DFT results

When the ordered MgSn₀.₅Si₀.₅As₂(100) surface [No. 82] (9.0 Å film) is calculated with HISS, the calculated smallest direct gap is 1.718 eV.
When Ba₂HfSe₄ [No. 139] is calculated with r²SCAN, the calculated smallest direct gap is 1.022 eV.
We ran N12-SX on the LaOPZn(100) surface [No. 129] (6.0 Å film) and found that its calculated smallest direct gap is 1.509 eV. Measurements on bulk LaOPZn (P4/nmm) find a band gap of 1.5 eV (approximate).
We ran rVV10 on the (110) surface of CaC4O4 [I41/amd] (4.9 Å film) and found that its calculated smallest direct gap is 3.620 eV.
When the MgO₅Si₂(001) surface [No. 63] (19.2 Å film) is calculated with r2SCAN+D3(BJ)-ATM, the calculated smallest direct gap is 4.305 eV.
When a sheet of AgSCO3F3 [R-3] (2 layers) is calculated with r2SCAN+D3(BJ), the calculated smallest direct gap is 3.897 eV.
When the (11-20) surface of Ga3NPSb [P3m1] (3.7 Å film) is calculated with v2-sregTM, the calculated smallest direct gap is 1.995 eV.
We ran MS1 on the Br₂Cl₄K₂S(101) surface [No. 87] (17.0 Å film) and found that its calculated smallest direct gap is 2.181 eV.
When the CdFHO(010) surface [No. 31] (11.0 Å film) is calculated with HSE12s, the calculated smallest direct gap is 4.285 eV.
When the S₂TeTl₂(110) surface [No. 36] (17.8 Å film) is calculated with mTASK, the calculated smallest direct gap is 1.901 eV.
We ran r²SCAN on a thin (010)-oriented layer of BBrMg₂N₂ (about 10 Å thick, with Al for the outermost B) and found that its calculated smallest direct gap is 2.216 eV.
We ran PBEsol on SrCaGe [P4/nmm] and found that its calculated smallest direct gap is 0.466 eV.
When the AgInS₃Ti(010) surface [No. 63] (22.7 Å film) is calculated with HISS, the calculated smallest direct gap is 0.502 eV.
When the KLiO(001) surface [No. 64] (12.8 Å film) is calculated with r²SCAN, the calculated smallest direct gap is 2.580 eV.
When InGaNAs [Pmc21] is calculated with HISS+SOC, the calculated smallest direct gap is 0.768 eV.
We ran HISS on the CuLaO₃(010) surface [No. 57] (12.6 Å film) and found that its calculated smallest direct gap is 3.064 eV.
When the (100) surface of Mg2CdZn2Se5 [I-4m2] (4.1 Å film) is calculated with HSE06, the calculated smallest direct gap is 3.199 eV.
When the (110) surface of BaSrSi [F-43m] (10.9 Å film) is calculated with MS-B86bl, the calculated smallest direct gap is 0.548 eV.
We ran HSE06 on the AlCoLa₂O₆(112̄0) surface [No. 148] (8.0 Å film) and found that its calculated smallest direct gap is 3.147 eV.
We ran HSE06 on the ordered Mg₀.₂₅Cd₀.₇₅Se₀.₂₅Te₀.₇₅(112̄0) surface [No. 156] (9.0 Å film) and found that its calculated smallest direct gap is 2.505 eV.
We ran HSE06 on the ordered Mg₀.₄Zn₀.₆S₀.₆Te₀.₄(112̄0) surface [No. 160] (4.1 Å film) and found that its calculated smallest direct gap is 3.900 eV.
We ran N12-SX on HgVO3 [P-1] and found that its calculated smallest direct gap is 3.144 eV.
We ran HSE06 on the (100) surface of Tl2HSBr [P21/m] (12.0 Å film) and found that its calculated smallest direct gap is 2.925 eV.
We ran HSE06 on the ordered GaP₀.₆Sb₀.₄(010) surface [No. 44] (10.1 Å film) and found that its calculated smallest direct gap is 1.461 eV.